Mo3 Ta1 W2 in P4mm was studied in TM, where its volume per atom equals 16.0 Å³/atom.